- monoclinic Zn6PbBeS8 (Cm), neutral V_Zn (site 2 of 6), 32-atom supercell, referenced to the pure elements: r2SCAN meta-GGA formation energy 3.52 eV
- tetragonal Ni2CeSi2 (I4/mmm), neutral V_Ce, 25-atom supercell, referenced to the pure elements: HSE06 hybrid DFT (remark: doubtful: it includes the strain energy of another functional's geometry) formation energy 5.67 eV
- trigonal TiHf2CN2 (P-3m1), neutral N_C, 24-atom supercell, referenced to the pure elements: r2SCAN meta-GGA formation energy -1.73 eV
- tetragonal NbK2Cl6 (P4/mnc), neutral V_Nb, 36-atom supercell, referenced to the pure elements: r2SCAN meta-GGA formation energy 5.68 eV
- triclinic AlIn3As2Sb2 (P1), neutral V_Sb (next to 1 Al and 3 In), 32-atom supercell, referenced to the pure elements: HSE06 hybrid DFT (remark: doubtful: it includes the strain energy of another functional's geometry) formation energy 2.71 eV
- rhombohedral Bi8Pd3Pt (R-3), neutral Bi_i, 24-atom supercell, referenced to the pure elements: r2SCAN meta-GGA (remark: doubtful: the cells may differ in a second way, such as a distortion that only some of them made, so their differences needn't come from the stated change) formation energy 2.74 eV
- monoclinic AgCsPSe3 (P21/c), neutral V_Se (site 2 of 3), 24-atom supercell, referenced to the pure elements: rev-vdW-DF2 (remark: doubtful: it includes the strain energy of another functional's geometry) formation energy 0.81 eV
- triclinic CrGe2F6 (P-1), neutral V_Cr, 36-atom supercell, referenced to the pure elements: HSE06 hybrid DFT (remark: doubtful: it includes the strain energy of another functional's geometry) formation energy 1.84 eV
- monoclinic Ga2Ni4Y2Sr (C2/m), neutral V_Ni (9-fold site), 27-atom supercell, referenced to the pure elements: HSE06 hybrid DFT (remark: doubtful: it includes the strain energy of another functional's geometry) formation energy 1.44 eV
- orthorhombic CuPdMg3 (Cmcm), neutral V_Mg (site 3 of 3), 30-atom supercell, referenced to the pure elements: OFR2 (remark: doubtful: it includes the strain energy of another functional's geometry) formation energy 1.61 eV
- Cd5Se3Te2 (I-4m2), neutral Cd vacancy (site 1 of 3), 30-atom cell, from the pure elements: DFT-LDA (remark: doubtful: it includes the strain energy of another functional's geometry) formation energy 2.69 eV
- orthorhombic Ga8As5Sb3 (Pmm2), neutral As_Ga (site 1 of 6), 32-atom supercell, referenced to the pure elements: HSE06 hybrid DFT (remark: doubtful: it includes the strain energy of another functional's geometry) formation energy 2.21 eV
- rhombohedral GaZr2N (R3m), neutral V_N, 28-atom supercell, referenced to the pure elements: PET-OMat-S (machine-learned potential) formation energy 4.20 eV
- Y2CuSe (P21/m), neutral Y vacancy (7-fold site), 32-atom cell, from the pure elements: HSE06 hybrid DFT (remark: doubtful: it includes the strain energy of another functional's geometry) formation energy 2.85 eV
- Ga4AlP2As3 (P1), neutral P vacancy (next to 4 Ga), 30-atom cell, from the pure elements: PBEsol+D3(BJ) (remark: doubtful: it includes the strain energy of another functional's geometry) formation energy 3.36 eV
- TiZr2Te6, neutral V_Te (next to 2 Ti and 1 Zr) in a sheet, 27-atom supercell, referenced to the pure elements: r2SCAN+SOC (remark: doubtful: it includes the strain energy of another functional's geometry) formation energy 2.04 eV
- hexagonal BiAuSr (P63/mmc), neutral V_Au, 24-atom supercell, referenced to the pure elements: MACE-MPA-0 (machine-learned potential) formation energy 0.45 eV
- monoclinic TaSn2TiSe8 (C2/m), neutral V_Se (site 1 of 4), 24-atom supercell, referenced to the pure elements: rVV10 formation energy 1.02 eV
- monoclinic Hg3Cd3S2Te4 (Pm), neutral V_Cd (next to 4 Te), 24-atom supercell, referenced to the pure elements: N12 (remark: doubtful: it includes the strain energy of another functional's geometry) formation energy 1.98 eV
- tetragonal MoGeSi (P4/nmm), neutral V_Si, 24-atom supercell, referenced to the pure elements: r2SCAN meta-GGA formation energy 2.65 eV
- CsH5P2O8 (P-1), neutral O vacancy (site 8 of 8), 32-atom cell, from the pure elements: SevenNet-0 (machine-learned potential) formation energy 3.38 eV
- tetragonal GaZn2V (P4/mmm), neutral Zn_Ga, 32-atom supercell, referenced to the pure elements: r2SCAN+SOC formation energy 0.18 eV
- Sc6Ge2PTe3 (C2/m), neutral Sc vacancy (site 1 of 2), 36-atom cell, from the pure elements: r2SCAN meta-GGA formation energy 3.59 eV
- monoclinic Sc5S7 (C2/m), neutral V_S (site 4 of 4), Sc-rich environment, 36 atoms per supercell: PET-OMAD-S (machine-learned potential) formation energy 0.30 eV
- monoclinic Zn8Co4Hf (C2/m), neutral Co_Zn (12-fold site), 26-atom supercell, referenced to the pure elements: HSE06 hybrid DFT (remark: doubtful: it includes the strain energy of another functional's geometry) formation energy -0.46 eV
- wurtzite InN (P63mc), neutral V_In, In-rich environment, 36 atoms per supercell: r2SCAN+rVV10 (remark: doubtful: it includes the strain energy of another functional's geometry) formation energy 6.65 eV
- orthorhombic CaSr2Ba3 (Cmmm), neutral Sr_i, 24-atom supercell, referenced to the pure elements: rMS-RPBEl (remark: doubtful: it includes the strain energy of another functional's geometry) formation energy 1.41 eV
- tetragonal Ga4Au3PdY2 (P-4m2), neutral Pd_i, 30-atom supercell, referenced to the pure elements: MS-B86bl (remark: doubtful: it includes the strain energy of another functional's geometry) formation energy 0.69 eV
- rhombohedral Mg4RbSb3 (R-3m), neutral V_Mg (3-fold site), 32-atom supercell, referenced to the pure elements: rSCAN (remark: doubtful: it includes the strain energy of another functional's geometry) formation energy 2.59 eV
- monoclinic Nb2ZrMgO8 (P2), neutral V_O (site 3 of 4), 48-atom supercell, referenced to the pure elements: r2SCAN meta-GGA formation energy 6.82 eV
- orthorhombic Fe12Zr (Immm), neutral V_Fe (site 3 of 3), Fe-rich environment, 26 atoms per supercell: SevenNet-l3i5 (machine-learned potential) formation energy 1.09 eV
- orthorhombic ZnKRbGe (Amm2), neutral V_Ge (site 1 of 2), 32-atom supercell, referenced to the pure elements: PET-OMat-S (machine-learned potential) formation energy 1.58 eV